Simulation summary

Task: estimate the PBE+rVV10L result for the tantalum tungsten nitride Ta₂WN₃ in No. 189.
Answer: average DOS within approximately ±0.2 eV of the Fermi level 0.498 states/eV per atom

Q: What does GGA-PBE give for La2FeTiS6 in Fm-3m (at 3 GPa) (remark: doubtful)?
A: The average DOS within approximately ±0.2 eV of the Fermi level is 0.211 states/eV per atom.

Q: What does DFT-LDA give for HfTe2 in P-3m1 (+3.6% biaxial strain in the (0001) plane)?
A: The average DOS within approximately ±0.2 eV of the Fermi level is 0.254 states/eV per atom and the mean magnitude of the group velocity on the Fermi surface is 4.114 10⁵ m/s.

Task: estimate the revTPSS result for nickeline (NiAs) in P63/mmc.
Answer: average DOS within approximately ±0.2 eV of the Fermi level 0.576 states/eV per atom

Q: What does GGA-PBEsol give for the niobium tungsten oxide NbWO₄ in No. 65 (-2.4% uniaxial deformation along [100]) (remark: doubtful: the average over energy may be far from the value at the Fermi level itself, and can even change the other way)?
A: The average DOS within approximately ±0.2 eV of the Fermi level is 0.470 states/eV per atom.

Q: What does PBE+D3 give for the calcium germanide CaGe₂ in No. 139?
A: The average DOS within approximately ±0.2 eV of the Fermi level is 0.413 states/eV per atom and the mean magnitude of the group velocity on the Fermi surface is 9.031 10⁵ m/s.

Q: What does r2SCAN+rVV10 give for Cu₃NbS₂Te₂ in No. 35 (remark: doubtful)?
A: The average DOS within approximately ±0.2 eV of the Fermi level is 0.065 states/eV per atom.

Q: What does GGA-PBE give for the hafnium zirconium titanium silicide HfZrTi₂Si₄ in No. 6 (+3% [001] uniaxial strain, lateral dimensions fixed)?
A: The average DOS within approximately ±0.2 eV of the Fermi level is 0.328 states/eV per atom, the strain energy is 9.392 meV atom⁻¹ and the tension-positive uniaxial stress is 6.113 GPa.

Q: What does WC give for Ir₂Ni intermetallic in No. 164 (at the lattice parameters of Co₂Ni)?
A: The average DOS within approximately ±0.2 eV of the Fermi level is 0.966 states/eV per atom and the mean magnitude of the group velocity on the Fermi surface is 5.008 10⁵ m/s.

Task: estimate the r²SCAN result for TiTaW2N4 in P3m1 (at 3 GPa).
Answer: average DOS within approximately ±0.2 eV of the Fermi level 0.476 states/eV per atom

Task: estimate the optB88-vdW result for Co₄Mn₃Al intermetallic in No. 229.
Answer: average DOS within approximately ±0.2 eV of the Fermi level 0.603 states/eV per atom, DOS spin polarization near E_F 83.50 % and largest single-site spin moment (m_max) 2.701 μB

Q: What does LAK give for Mg5Au in R32?
A: The average DOS within approximately ±0.2 eV of the Fermi level is 0.264 states/eV per atom.

Q: What does GGA-PBE give for the titanium molybdenum silicide TiMoSi₄ in No. 22 (+1.5% uniaxial deformation along [001])?
A: The average DOS within approximately ±0.2 eV of the Fermi level is 0.370 states/eV per atom, the strain energy is 3.004 meV atom⁻¹ and the tension-positive uniaxial stress is 4.492 GPa.

Q: What does GGA-PBE give for the titanium carbide TiC in No. 194 ((101̄0) biaxial strain, ε = -1%)?
A: The average DOS within approximately ±0.2 eV of the Fermi level is 0.120 states/eV per atom.

Q: What does GGA-PBE give for the tin antimonide SnSb in No. 123 (-0.75% uniaxial deformation along [110])?
A: The average DOS within approximately ±0.2 eV of the Fermi level is 0.566 states/eV per atom, the strain energy is 0.141 meV atom⁻¹ and the tension-positive uniaxial stress is -0.156 GPa.

Q: What does rev-vdW-DF2 give for MoC in F-43m?
A: The average DOS within approximately ±0.2 eV of the Fermi level is 0.636 states/eV per atom and the mean magnitude of the group velocity on the Fermi surface is 3.764 10⁵ m/s.

Task: estimate the GGA-PBEsol result for NbMoRuCo in Pmmm (+1% biaxial strain in the (100) plane, other dimensions held).
Answer: average DOS within approximately ±0.2 eV of the Fermi level 1.097 states/eV per atom, mean magnitude of the group velocity on the Fermi surface 4.357 10⁵ m/s, strain energy 4.410 meV atom⁻¹ and average in-plane stress (σ_xx + σ_yy)/2 (tensile > 0) 5.203 GPa

Task: estimate the LAK result for HfZr2N3 in P-3m1.
Answer: average DOS within approximately ±0.2 eV of the Fermi level 0.314 states/eV per atom

Q: What does PBE+D3(BJ) give for MgAg₂ intermetallic in No. 63 (pressure: 12 GPa)?
A: The average DOS within approximately ±0.2 eV of the Fermi level is 0.295 states/eV per atom.

Q: What does r²SCAN give for Fe₄Co₃Ni intermetallic in No. 65 (-0.75% uniaxial deformation along [010])?
A: The average DOS within approximately ±0.2 eV of the Fermi level is 0.753 states/eV per atom, the DOS spin polarization near E_F is -65.16 % and the largest single-site spin moment (m_max) is 3.055 μB.

Q: What does GGA-PBE give for LaNiSi in I41md (-2% biaxial strain in the (001) plane)?
A: The average DOS within approximately ±0.2 eV of the Fermi level is 0.725 states/eV per atom.

Q: What does RPBE give for W₇Mo intermetallic in No. 12?
A: The average DOS within approximately ±0.2 eV of the Fermi level is 0.476 states/eV per atom.

Task: estimate the GGA-PBEsol result for TaWC2 in C2/m (-2.25% biaxial strain in the (001) plane, other dimensions held).
Answer: average DOS within approximately ±0.2 eV of the Fermi level 0.339 states/eV per atom, strain energy 31.38 meV atom⁻¹ and average in-plane stress (σ_xx + σ_yy)/2 (tensile > 0) -22.23 GPa

Q: What does r²SCAN give for TaHf2NbGe4 in Pmmm (on the lattice of TaHf2NbSi4)?
A: The average DOS within approximately ±0.2 eV of the Fermi level is 0.386 states/eV per atom.